DFT results

formula	space group	system	method	remark	ω_max(Γ) [cm⁻¹]
AuCd-type MoPt	-	(010) in-plane biaxial strain of -2.4%	MEAM (force field)	without LO-TO splitting	395
bismuth aluminum gallium oxide Bi4Al3GaO12	P-1, no. 2	fixed Y4Al3GaO12 cell	SevenNet-0 (machine-learned potential)	without LO-TO splitting	733
Ag2 Al1 Ga1 Te6 Zn2	P1, no. 1	at a pressure of 1.5 GPa	DFT (PBEsol)	without LO-TO splitting	332
Sc2ZrZn intermetallic	P4/mmm, no. 123	-	PET-OMat-S (machine-learned potential)	without LO-TO splitting	190
PtN2O2	R-3m	at 3 GPa	rev-vdW-DF2	without LO-TO splitting	2345
copper selenophosphate	I-42m, no. 121	-	optPBE-vdW	without LO-TO splitting	320
Ba2Bi3	Immm	-	PET-OMat-S (machine-learned potential)	without LO-TO splitting	103
yttrium scandium gallium nitride YSc6GaN8	Cmmm, no. 65	-	DFT (PBEsol)	without LO-TO splitting	634